| Crystal | System | Theory | Bader charge of Al (average) [e] | Bader charge of Sc (average) [e] | Bader charge of Ca (average) [e] | Bader charge of Ti (average) [e] | Bader charge of N (average) [e] |
|---|---|---|---|---|---|---|---|
| calcium and titanium co-doped Al0.67Sc0.33N, rocksalt phase, at 2.08% and 2.08% of the cation sites, respectively | σ = 0, single SQS configuration, Al30Sc16TiCaN48 | r2SCAN+rVV10 | 2.52 | 1.89 | 1.36 | 2.12 | -2.28 |